Calculated properties

With rev-vdW-DF2, we obtain for Mg3GeO4 (Cm) (at 3 GPa) a longest distance from Mg to its first shell of neighbours of 2.220 Å and a change in volume of -3.019 %.

With DFT (PBE), we obtain for Mg3ZnO4 (#44) (under uniaxial strain of -1% in the [100] direction) a longest distance from Mg to its first shell of neighbours of 2.159 Å and a mean transverse strain of 0.376 %.

With DFT (PBE), we obtain for MgZnO2 (#31) (+0.8% equibiaxial strain in (001)) a longest distance from Mg to its first shell of neighbours of 1.999 Å and a strain normal to the (001) plane of -0.805 %.